| compound | space group | case | theory | surface energy [J/m2] |
|---|---|---|---|---|
| antifluorite K2PtCl6 | Fm-3m | (331) surface | r²SCAN+rVV10 | 0.22 |